ZrPt (No. 194) by r2SCAN meta-GGA => ρ$_{calc}$ 11.59 g/cm³, formation energy with respect to competing phases 261 meV per atom, E$_{coh}$ 6.63 eV per atom, N(E$_F$) 0.56 per eV per atom
Cs5YV2O8Te (P63/mmc) by r2SCAN meta-GGA => ρ$_{calc}$ 3.71 g/cm³, E$_{coh}$ 4.90 eV per atom
Rh3GeBi (P-6m2) by r2SCAN+rVV10 => ρ$_{calc}$ 11.58 g/cm³, formation energy with respect to competing phases 154 meV per atom, E$_{coh}$ 5.03 eV per atom, N(E$_F$) 0.61 per eV per atom
anti-Ruddlesden-Popper Sr4Sb2O (I4/mmm) by r2SCAN meta-GGA => ρ$_{calc}$ 4.72 g/cm³, formation energy with respect to competing phases -72 meV per atom, E$_{coh}$ 3.97 eV per atom
NaBa3SiS3 (I-43m) by r2SCAN meta-GGA => ρ$_{calc}$ 3.72 g/cm³, formation energy with respect to competing phases 54 meV per atom, E$_{coh}$ 4.38 eV per atom
ScNi$_3$Cu$_2$ (No. 65) by r2SCAN meta-GGA => ρ$_{calc}$ 7.48 g/cm³, formation energy with respect to competing phases 53 meV per atom, E$_{coh}$ 4.51 eV per atom, N(E$_F$) 0.53 per eV per atom
rhombohedral SnTe by r2SCAN+rVV10 => ρ$_{calc}$ 6.40 g/cm³, formation energy with respect to competing phases -40 meV per atom, E$_{coh}$ 3.27 eV per atom; vs observed: SnTe (Fm-3m): cohesive energy = 568 kJ/mol (heats of formation); SnTe (cubic, Fm-3m): density = 6.45 g/cm³
TaW$_2$Co$_2$NiB$_3$ (No. 14) by DFT-LDA => ρ$_{calc}$ 13.95 g/cm³, formation energy with respect to competing phases -1 meV per atom, N(E$_F$) 0.24 per eV per atom
SiTe2 (Fdd2) by r2SCAN+rVV10 => ρ$_{calc}$ 4.43 g/cm³, formation energy with respect to competing phases 24 meV per atom, E$_{coh}$ 3.33 eV per atom; vs observed: SiTe2 (phase not stated): density = 4.39 g/cm³
Hf$_5$Ga$_3$ (No. 193) by r2SCAN meta-GGA => ρ$_{calc}$ 11.74 g/cm³, formation energy with respect to competing phases -13 meV per atom, E$_{coh}$ 5.55 eV per atom, N(E$_F$) 0.66 per eV per atom
orthorhombic perovskite BaHfS$_3$ by r2SCAN meta-GGA => ρ$_{calc}$ 5.60 g/cm³, formation energy with respect to competing phases -20 meV per atom, E$_{coh}$ 5.60 eV per atom
Li2Cu2HgZnSn2S8 (P-4) by r2SCAN meta-GGA => ρ$_{calc}$ 4.38 g/cm³, formation energy with respect to competing phases 10 meV per atom, E$_{coh}$ 3.40 eV per atom
Ti$_{25}$Mo$_5$N$_{29}$ (No. 83) by r2SCAN meta-GGA => ρ$_{calc}$ 6.07 g/cm³, formation energy with respect to competing phases 20 meV per atom, E$_{coh}$ 6.52 eV per atom, N(E$_F$) 0.40 per eV per atom
ErRh2Si3 (P6/mmm) by DFT (PBEsol) => ρ$_{calc}$ 8.22 g/cm³, N(E$_F$) 0.46 per eV per atom
CuTi$_{16}$V$_7$O$_{40}$ (No. 2) by r2SCAN+U => ρ$_{calc}$ 4.43 g/cm³, formation energy with respect to competing phases 38 meV per atom
hexagonal GeSb$_4$Te$_7$ by r2SCAN+D4 => ρ$_{calc}$ 6.30 g/cm³, formation energy with respect to competing phases 4 meV per atom; vs observed: density = 6.503 g/cm³ (trigonal, calculated from lattice parameters)
RhIrGe (No. 62) by r2SCAN meta-GGA => ρ$_{calc}$ 14.40 g/cm³, formation energy with respect to competing phases 81 meV per atom, E$_{coh}$ 5.77 eV per atom, N(E$_F$) 0.57 per eV per atom
RbHf$_6$N$_7$ (No. 160) by r2SCAN meta-GGA => ρ$_{calc}$ 11.65 g/cm³, formation energy with respect to competing phases 33 meV per atom, E$_{coh}$ 6.91 eV per atom, N(E$_F$) 0.21 per eV per atom
Zn3Si8N10 (P21/m) by r2SCAN meta-GGA => ρ$_{calc}$ 3.46 g/cm³, formation energy with respect to competing phases 226 meV per atom, E$_{coh}$ 5.11 eV per atom
Pt$_2$Br$_3$F$_5$ (No. 4) by rev-vdW-DF2 => ρ$_{calc}$ 6.47 g/cm³, formation energy with respect to competing phases 26 meV per atom
HgSe (No. 223) by r2SCAN+rVV10 => ρ$_{calc}$ 6.41 g/cm³, formation energy with respect to competing phases 151 meV per atom, E$_{coh}$ 1.82 eV per atom, N(E$_F$) 0.01 per eV per atom; vs observed: HgSe (F-43m): cohesive energy = 80 kcal/mol; HgSe (sphalerite, F-43m): density = 8.25 g/cm³
Tl$_3$VO$_4$ (No. 173) by r2SCAN meta-GGA => ρ$_{calc}$ 7.03 g/cm³, formation energy with respect to competing phases -42 meV per atom, E$_{coh}$ 4.47 eV per atom
Lu$_7$ScHf$_6$N$_{14}$ (No. 148) by r2SCAN meta-GGA => ρ$_{calc}$ 12.26 g/cm³, formation energy with respect to competing phases -2 meV per atom, E$_{coh}$ 7.04 eV per atom, N(E$_F$) 0.20 per eV per atom
NaMg$_{15}$Hf$_{15}$VB$_{64}$ (No. 191) by r2SCAN meta-GGA => ρ$_{calc}$ 6.72 g/cm³, E$_{coh}$ 6.02 eV per atom, N(E$_F$) 0.12 per eV per atom
La$_{12}$OCl$_{34}$ (No. 6) by r2SCAN meta-GGA => ρ$_{calc}$ 3.73 g/cm³, formation energy with respect to competing phases 32 meV per atom, E$_{coh}$ 4.81 eV per atom
BaSnAs$_2$ (No. 122) by r2SCAN meta-GGA => ρ$_{calc}$ 5.29 g/cm³, formation energy with respect to competing phases 46 meV per atom, E$_{coh}$ 3.50 eV per atom
Ag2MgGeO4 (C2/m) by r2SCAN meta-GGA => ρ$_{calc}$ 6.54 g/cm³, formation energy with respect to competing phases -18 meV per atom, E$_{coh}$ 4.38 eV per atom
KAlTi$_2$N$_4$ (No. 166) by r2SCAN+rVV10 => ρ$_{calc}$ 4.21 g/cm³, formation energy with respect to competing phases 35 meV per atom, E$_{coh}$ 5.67 eV per atom
TaRuTe$_4$ (No. 12), spin-unpolarized by r2SCAN meta-GGA => ρ$_{calc}$ 7.94 g/cm³, E$_{coh}$ 4.30 eV per atom, N(E$_F$) 0.239 per eV per atom
AlTcSi23O47 (P1) by r2SCAN meta-GGA => ρ$_{calc}$ 2.71 g/cm³, formation energy with respect to competing phases 92 meV per atom, E$_{coh}$ 6.37 eV per atom
TlNd$_4$Te$_3$ (No. 139) by r2SCAN+rVV10 => ρ$_{calc}$ 7.58 g/cm³, formation energy with respect to competing phases -11 meV per atom, N(E$_F$) 0.31 per eV per atom
In$_3$BiSe (No. 11) by r2SCAN+rVV10 => ρ$_{calc}$ 7.01 g/cm³, formation energy with respect to competing phases 61 meV per atom, E$_{coh}$ 2.85 eV per atom, N(E$_F$) 0.01 per eV per atom